DFT results

With HSE06 hybrid DFT, we obtain for titanium adatom on free-standing single-layer 1T-PtSe2 (remark: the same atoms are lower as another defect; such sites, shapes and spins missed their lab check) a Bader charge of the Ti atom in charge state -1 of 1.67 e.
Calculations on monoclinic (P21/c) ZrO2 (clamped to the polar phase's (111) plane at 0% biaxial strain, in its own lowest orientation) with r2SCAN meta-GGA (remark: not checked against measurements; the monoclinic phase is strongly distorted) yield a ΔE vs. polar Pca21 film of 27.6 meV per formula unit.